Computed values

The (001) facet of Fe4B3 (C2/c, #15) (thickness t = 11.2 Å) was studied in DFT (r2SCAN), where its net magnetic moment equals 1.21 μB per atom.
BaSrHf2O6 (Cmmm, #65) was studied in DFT (r2SCAN), where its mean electron effective mass equals 0.50 electron masses.
Within PBE+D3(BJ), Sc replacing vanadium (Sc_V) in MoVS4 (P-6m2, #187) (sublattice concentration 1/4) is found to have a substitution energy of -0.10 eV.
The (0001) surface of β-Si3N4 (P63/m) (7.3 Å film) was studied in optB88-vdW, where its electron affinity equals 4.14 eV. Experiment gives Si3N4 (amorphous) an electron affinity of 2.1 eV.
SrCu2O3 (Cmmm, #65) was studied in DFT-PBEsol, where its density of states within about 0.4 eV of the Fermi level equals 0.309 states/eV per atom.
Cl substituting for C in Hf2TiCN2 (P3m1) (1 in 4) was studied in MS2, where its density of states within about 0.4 eV of the Fermi level equals 0.328 states/eV per atom.
LaAlO3 (C2/m, #12) was studied in DFT-PBEsol, where its formation energy equals -3.26 eV per atom. As measured, LaAlO3 (perovskite, R-3c) has a formation enthalpy of -1801.6 kJ/mol, or -3.7345 eV/atom (298 K).
Within DFT-PBE, the neutral Sb self-interstitial (Sb_i) in GeSb2SeTe3 (R3m, #160) (28-atom supercell) is found to have a density of states within about 0.4 eV of the Fermi level of 0.440 states/eV per atom.
A sheet of Na2H6SnO6 (R-3) (2 layers) was studied in DFT (LDA), where its computed band gap equals 3.54 eV.
Within DFT (LDA), a (001)-oriented slab of PtAs2 (approximately 11 Å thick) is found to have a density of states within about 0.2 eV of the Fermi level of 0.409 states/eV per atom.
The neutral Ni vacancy (VNi) in Ni4CuAl5 (P4/m, #83) (30-atom supercell) was studied in DFT-PBEsol, where its density of states within about 0.4 eV of the Fermi level equals 0.352 states/eV per atom.
Within PET-MAD-S 1.6 (machine-learned potential), W2Mo5 (R-3m, #166) is found to have an elastic constant C44 of 100.9 GPa, a Poisson's ratio (Hill average) of 0.280, a longitudinal speed of sound in a polycrystal of 5.103 km/s, a transverse speed of sound in a polycrystal of 2.822 km/s and an elastic Debye temperature of 372.5 K.
silver subfluoride (Ag2F) was studied in DFT-PBE, where its density of states within about 0.4 eV of the Fermi level equals 0.125 states/eV per atom.
Within AM05, a (11-20)-oriented slab of PtCu (thickness ≈ 10 Å, indexed as {110} in the underlying cubic cell, Ag substituted for the outermost Cu) is found to have a work function of 4.52 eV.
Within DFT-PBEsol, SrPbCuO3 (Imm2) is found to have a volume of 14.5 Å³ per atom.
Within PBEsol+U, the (010) facet of NaCoF4 (Cmmm, #65) (thickness t = 7.1 Å) is found to have a surface energy of 0.23 J/m².